Computed values

Mg on Ga's site with added H near the interface of Al2O3 on GaN(0001) (0.6 Å into the GaN from interface 1, the Ga face, (0001), of GaN against Al2O3) was studied in HSE06 hybrid DFT (remark: one site in one model; not checked against measurements), where its H binding energy, E_F at the valence band top of GaN, reference interstitial H 5.1 Å into GaN, positive when bound equals 1.15 eV, its binding energy (positive if bound) relative to interstitial H 5.1 Å into the GaN, Fermi level at mid-gap of GaN equals 1.51 eV and its energy gained by moving H from an interstitial site 5.1 Å into GaN to the bound site, E_F at the conduction-band edge of GaN equals 0.82 eV.